| compound | space group | method | result | experiment |
|---|---|---|---|---|
| LuAuSSe | R3m | PBE | computed band gap 0.00 eV | - |
| GaScLa2O6 | P4/mmm | MACE-MPA-0 (machine-learned potential) | bulk modulus B0 171 GPa | - |
| B2 CoAl | Pm-3m | PBE | ρ_calc 6.118 g/cc; mean distance to the closest neighbouring atom 2.474 Å | density = 6.14 g/cm³ (B2, from lattice parameters) |
| cubic perovskite potassium lead tribromide | Pm-3m | revPBE+D3(BJ) | shear modulus (VRH average) 8.75 GPa; polycrystalline Young's modulus (Hill) 23.05 GPa; stiffness matrix element C11 53.13 GPa; stiffness matrix element C12 5.08 GPa; stiffness matrix element C44 3.74 GPa | - |